Simulation summary

At the RPBE//r²SCAN+rVV10 level, the etch step (*O)3Si(CF3) + HF(g) + H2O(g) → (*O)2SiF(CF3) + *OH + H2O(g) (HF breaking the Si-O back bond, with H2O as the proton's relay) on single-silanol-terminated (101) surface of α-cristobalite SiO2 with a hydroxyl density of 4.9 nm⁻² (cell area 1.63 nm²) (remark: not checked against measurements; the product is barely a minimum) shows an energy of the adsorbed products relative to the separated reactants of 1.16 eV.

At the HISS level, sulfur on the oxygen site in baddeleyite-type HfO2 (3-fold Hf-coordinated O site, mean distance 2.08 Å, total magnetic moment 0 μB for q = +4 and 1 μB for q = +3, metastable configuration for q = +3) (remark: it has rearranged away from the named sites; the same atoms are lower as another defect; a lower electronic state was found; one charge is never the lowest (negative U); the host also self-traps holes; such barriers missed their lab check, and real ones can be far lower) shows a classical barrier for hole capture at charge state +3 (configuration-coordinate diagram) of 0.04 eV and a ΔEb for h⁺ capture (Marcus), initial charge state +3 of 0.00 eV.

According to harmonic transition-state theory on rev-vdW-DF2, the Ta(CH3)3Cl2 + AlH3 → Ta(CH3)3Cl + AlH3Cl reaction with all species adsorbed on Al-terminated Al3Ta(110) (remark: this method missed its lab check on barriers; a lower path, on which other bonds change too, may exist) has a log10(k_rev/s⁻¹) at 300 °C, per site at unit coverages of -8.5.

At the r²SCAN level, a free-standing 3.99 nm thick (111) film of CoSi2 (Fm-3m) (39 atomic layers, both faces Si-terminated and cut 0.77 Å above the next Co layer, 300 K, current along [10-1], by projection on atomic spheres) shows a ballistic conductance projected onto layer 19 from the top (Si), normalised to the total of 0.8 % and a ballistic conductance projected onto layer 20 from the top (Co), normalised to the total of 5.7 %.